Computed values

Task: estimate the RPBE//rev-vdW-DF2 result for Ir(CO)4(a) → Ir(CO)3(a) + CO(a) on the iridium (111) surface (remark: a ligand is bound by another atom than usual).
Answer: activation barrier from the adsorbed reactant 0.01 eV

Task: estimate the rev-vdW-DF2 result for MoCl5* dissociation to MoCl4* + Cl* at the (110) surface of molybdenum (remark: this method missed its lab check; the path may rise further; it probably has a faster way to split; only an estimate, as no saddle converged; further bonds break past the saddle; the top lies below the separated reactants or products).
Answer: activation barrier from the adsorbed reactant -0.02 eV and energy of the transition state relative to the gas-phase reactant -6.35 eV

Task: estimate the RPBE//rev-vdW-DF2 result for the reaction RuCl2(CO)2* → RuCl2(CO)* + CO* on Ru(0001) precovered with 5.9 N per nm² (1.02 nm² cell) (remark: the barrier may be too high, as the path starts above the reactants' lowest state; the saddle has no imaginary mode on a rigid slab).
Answer: activation barrier from the adsorbed reactant 1.50 eV and energy of the transition state less that on the clean surface, both relative to the gas 2.34 eV

Q: What does optB88-vdW//rev-vdW-DF2 give for the reaction Al(CH3CH(CH2)CH3)(N(CH3)2)* → Al(CH3CH(CH2)CH3)* + N(CH3)2* on Al-terminated Al3Ta(110) (remark: the same calculation in rev-vdW-DF2 missed its lab check)?
A: The activation barrier from the adsorbed reactant is 1.00 eV.

Task: estimate the optB88-vdW//rev-vdW-DF2 result for the reaction AlFI3(a) → AlFI2(a) + I(a) on Al-terminated γ-TiAl(110) (remark: the same calculation in rev-vdW-DF2 missed its lab check).
Answer: activation barrier from the adsorbed reactant 0.50 eV

Task: estimate the rev-vdW-DF2 result for the reaction Ti(Cp)* → Ti(cyclo[CCHCHCHCH])* + H* on Si-terminated C49-TiSi2(021) (axes a < c < b) (remark: this method missed its lab check).
Answer: activation barrier from the adsorbed reactant 2.03 eV

Q: What does rev-vdW-DF2 give for the surface reaction Al(CH3)3_ads → Al(CH3)2_ads + CH3_ads at the Al/Ni-terminated (110) surface of NiAl (remark: this method missed its lab check)?
A: The activation barrier from the adsorbed reactant is 0.13 eV and the energy of the transition state relative to the gas-phase reactant is -0.78 eV.

Q: What does RPBE//rev-vdW-DF2 give for CCHCHC(C)O(a) → CHCHC(a) + CCO(a) on the rhodium (211) surface?
A: The activation barrier from the adsorbed reactant is 0.87 eV.